An In atom (with a share of the trapped electrons; neighbours O at 2.06, 2.13, 2.23 and 2.27 Å; nearest metal In at 2.71 Å; 2.03 Å from the defect) at an O vacancy with one H 3.7 Å away (charge -1; as H on metal; the missing O was bonded to 2 In and 1 Ga; the metals nearest to the vacant site are In at 2.0 Å, In at 2.0 Å, In at 3.4 Å, In at 3.4 Å and In at 3.5 Å) in amorphous In-Ga oxide (In:Ga = 3:1) was studied in r2SCAN (remark: a learned potential made the glass; metals trap two of the electrons, and in HSE06 such forms are almost never as stable as charge +1), where its Δns in the atomic sphere relative to the same atom without the defect equals 0.07.

An In atom (with a share of the trapped electrons; neighbours O at 2.19, 2.19, 2.32 and 2.42 Å; nearest metal Ga at 2.59 Å; 1.88 Å from the defect) at an O vacancy (charge 0; the missing O was bonded to 2 In, 1 Ga and 1 Zn; nearest metals In at 1.9 Å, Ga at 2.2 Å, Zn at 2.4 Å, In at 2.8 Å and Ga at 3.5 Å) in a-In–Ga–Zn–O with cation ratio In:Ga:Zn = 2:3:1 was studied in r2SCAN (remark: a learned potential made the glass), where its Δns in the atomic sphere relative to the same atom without the defect equals 0.16.

Within r2SCAN, a Zn atom (with a share of the trapped electrons; neighbours O at 1.96, 2.07 and 2.16 Å; nearest metal Ga at 2.42 Å; 1.78 Å from the defect) at an O vacancy with one H 2.2 Å away (charge -1; as H on metal; the missing O was bonded to 1 In, 1 Ga and 2 Zn; the metals nearest to the vacant site are Ga at 1.7 Å, Zn at 1.8 Å, Zn at 2.3 Å, In at 2.4 Å and Zn at 2.9 Å) in amorphous InGaZnO4 generated with a cooling rate of 3 K/ps (remark: a learned potential made the glass; metals trap two of the electrons, and in HSE06 such forms are almost never as stable as charge +1) is found to have a Δns in the atomic sphere relative to the same atom without the defect of 0.08.

An In atom (with a share of the trapped electrons; neighbours O at 2.05, 2.21 and 2.22 Å; nearest metal Zn at 2.71 Å; 3.73 Å from the defect) at interstitial H (charge -1; as a hydroxyl; nearest metals In at 2.7 Å, Zn at 2.7 Å, Zn at 2.7 Å, Ga at 2.9 Å and Zn at 3.0 Å) in a-In–Ga–Zn–O with cation ratio In:Ga:Zn = 2:1:2 was studied in r2SCAN (remark: a learned potential made the glass; metals trap two of the electrons, and in HSE06 such forms are almost never as stable as charge +1; includes a lasting rearrangement of the glass), where its Δns in the atomic sphere relative to the same atom without the defect equals 0.15.

An In atom (with a share of the trapped electrons; neighbours O at 2.28, 2.30, 2.31 and 2.40 Å; nearest metal Ga at 2.81 Å; 3.18 Å from the defect) at interstitial H (charge -1; as a hydroxyl; nearest metals Zn at 2.7 Å, Ga at 2.7 Å, Ga at 2.9 Å, In at 2.9 Å and Ga at 3.2 Å) in amorphous In-Ga-Zn oxide (In:Ga:Zn = 1:3:2) was studied in r2SCAN (remark: a learned potential made the glass; metals trap two of the electrons, and in HSE06 such forms are almost never as stable as charge +1), where its Δns in the atomic sphere relative to the same atom without the defect equals 0.27.

A Ga atom (with a share of the trapped electrons; neighbours O at 1.91, 1.95 and 2.05 Å; nearest metal Zn at 2.39 Å; 2.9 Å from the defect) at interstitial H (charge -1; as a hydroxyl; nearest metals Ga at 2.4 Å, Ga at 2.6 Å, Ga at 2.9 Å, Zn at 3.0 Å and Ga at 3.1 Å) in a-GaZnO (Ga:Zn = 2:1) was studied in r2SCAN (remark: a learned potential made the glass; metals trap two of the electrons), where its Δns in the atomic sphere relative to the same atom without the defect equals 0.19.